First-principles data

## ZnO (zinc monoxide), N interstitial (N(i)), charge +1, spin 1, about Cs symmetry, nucleus: Zn with 4 O at 1.91 to 2.11 Å, 2.81 Å from the atom with the most spin
r2SCAN on HSE06 geometries results
remark: the isotropic part lacks core polarization
isotropic part of the zinc-67 hyperfine coupling: 3.96 MHz
axial component (A∥ − A_iso)/2 of the ⁶⁷Zn hyperfine tensor: 1.17 MHz